Computed values

We ran r2SCAN+rVV10 on monoclinic cesium indium oxide Cs3InO3 in P2_1/c and found that its elastic constant (C44) is 14.5 GPa, its elastic constant (C55) is 18.3 GPa, its elastic constant (C66) is 8.0 GPa, its elastic constant (C15) is 3.8 GPa, its elastic constant (C25) is 2.2 GPa and its elastic constant (C35) is 3.3 GPa. When zinc blende AlN is calculated with GW (G0W0 from r2SCAN), the theoretical band gap is 5.35 eV. Experimentally, it has a band gap of 5.34 eV (zinc blende, indirect). When orthorhombic chromium oxide Cr3O8 in Pnnm is calculated with r2SCAN+U, the elastic constant (C44) is 37.3 GPa, the elastic constant (C55) is 18.3 GPa and the elastic constant (C66) is 64.7 GPa. When orthorhombic Y-Pt-Zn compound Y2Pt2Zn in Immm is calculated with DFT (r2SCAN), the states at Fermi level with spin-orbit coupling is 0.56 per eV per atom and the cohesive energy with spin-orbit coupling is 5.09 eV/atom. When orthorhombic cerium nickel tin hydride CeNiSnH in Pnma is calculated with hybrid DFT (HSE06), the theoretical band gap is 0.00 eV. We ran DFT (r2SCAN) on ScMg2Ag8 in C2/m and found that its field gradient Vzz (Sc) is -0.76 ×10²¹ V/m², its field gradient's asymmetry (Sc) is 0.17, its quadrupole coupling size (Sc) is 4.07 MHz, its highest NQR line (Sc) is 0.869 MHz, its field gradient Vzz (Mg) is 0.38 ×10²¹ V/m² and its field gradient's asymmetry (Mg) is 0.54. We ran r2SCAN+rVV10 on huangite (CaAl6S4O28H12) and found that its elastic constant (C11) is 199 GPa, its elastic constant (C12) is 51.7 GPa, its elastic constant (C13) is 35.3 GPa, its elastic constant (C33) is 78.0 GPa, its elastic constant (C44) is 47.3 GPa and its elastic constant (C14) is -0.4 GPa. When cubic titanium vanadium oxide TiV2O7 in Pa-3 is calculated with r2SCAN with spin–orbit coupling, the valence spin splitting is 0.00 meV, the valence spin splitting coefficient α is 0.00 eV Å, the conduction split off energy is 0.004 eV, the conduction spin splitting is 0.00 meV and the conduction spin splitting coefficient α is 0.00 eV Å. When Ca4PtZn in C2/c is calculated with DFT (r2SCAN), the permittivity at 633 nm (ε1) is -10 and the permittivity at 633 nm (ε2) is 8.1. We ran r2SCAN+rVV10 on orthorhombic strontium scandium selenide SrSc2Se4 in Cmcm and found that its nearest neighbours (Sc–Se) is 2.62 Å and its nearest neighbours (Sr–Se) is 3.01 Å. We ran r2SCAN+rVV10 on Tl2Pb2Te3 in C2/m and found that its electron mass (at 15° from a) is 0.13 m_e, its electron mass (at 15° from the normal to the ab plane) is 0.17 m_e and its electron mass (along b) is 0.26 m_e. When rhombohedral Mg-Pt-Ga-Al compound MgPt4Ga2Al in R-3m is calculated with DFT (r2SCAN), the field gradient Vzz (Mg) is -0.06 ×10²¹ V/m², the field gradient's asymmetry (Mg) is 0.00, the quadrupole coupling size (Mg) is 0.271 MHz, the highest NQR line (Mg) is 0.081 MHz, the field gradient Vzz (Ga) is 7.52 ×10²¹ V/m² and the field gradient's asymmetry (Ga) is 0.00. We ran r2SCAN with spin–orbit coupling on C13H14N6O2 in P-1 and found that its valence spin splitting is 0.00 meV, its valence spin splitting coefficient α is 0.00 eV Å, its conduction spin splitting is 0.00 meV and its conduction spin splitting coefficient α is 0.00 eV Å. When monoclinic TeSe2 in C2 is calculated with r2SCAN+rVV10, the mean Bader basin volume (Te) is 31.4 Å³ and the mean Bader basin volume (Se) is 27.5 Å³. We ran DFT (r2SCAN) on monoclinic potassium lithium titanium sulfide KLiTiS3 in C2/c and found that its mean Bader charge (K) is 0.84 e, its mean Bader charge (Li) is 0.90 e, its mean Bader charge (Ti) is 1.84 e and its mean Bader charge (S) is -1.19 e. When YPt6Ga4 in P-6m2 is calculated with DFT (r2SCAN), the resistivity times mean free path along worst axis is 19.8 ×10⁻¹⁶ Ω m².